Calculated properties

| Crystal | Symmetry | Method | Result |
|---|---|---|---|
| NiPt2Au9 | C2/m | PBEsol | average distance between Pt and its 12 nearest neighbours 2.807 Å; average distance between Ni and its 12 nearest neighbours 2.798 Å |
| Ni3CuPt2 | C2/m | r2SCAN | average distance between Pt and its 12 nearest neighbours 2.618 Å; average distance between Cu and its 12 nearest neighbours 2.606 Å |